With PBEsol, we obtain for the (001) facet of intermetallic CaMg₄Ag₂ (space group P4₂/mnm, No. 136) (11.3 Å film) (remark: doubtful) a density of states within about 0.2 eV of the Fermi level of 0.468 states/eV per atom. With HSE06, we obtain for the (001) facet of intermetallic Fe₂Pt₂Ni₅ (space group C2/m, No. 12) (12.5 Å film) a density of states within about 0.2 eV of the Fermi level of 0.363 states/eV per atom, a spin polarisation near the Fermi level of -33.97 % and a largest spin moment on one atom of 3.535 μB. Calculations on the (100) facet of tantalum vanadium germanide (TaVGe) (space group P4/nmm, No. 129) (5.4 Å film) with r2SCAN yield a density of states within about 0.2 eV of the Fermi level of 0.736 states/eV per atom. Calculations on a (100) thin film of intermetallic MoRu₂Ni (about 8 Å thick ({11-20} on the underlying hexagonal axes), with Cu for the outermost Ni) with HSE06 yield a density of states within about 0.2 eV of the Fermi level of 0.735 states/eV per atom. Calculations on the (10-10) surface of Y3NiIn3Sn2 (space group P-62m) (19.5 Å film) with mBEEF yield a density of states within about 0.2 eV of the Fermi level of 0.490 states/eV per atom. With r2SCAN, we obtain for ZnSnBi2 (space group I-42d) a density of states within about 0.2 eV of the Fermi level of 0.056 states/eV per atom. Calculations on the (111) surface of YbSn3 (space group Pm-3m) (10.7 Å film) with LDA (VWN) yield a density of states within about 0.2 eV of the Fermi level of 0.667 states/eV per atom. With HSEsol, we obtain for the (010) facet of Ti₄CN₃ (space group P2/c, No. 13) (12.0 Å film) a density of states within about 0.2 eV of the Fermi level of 0.274 states/eV per atom.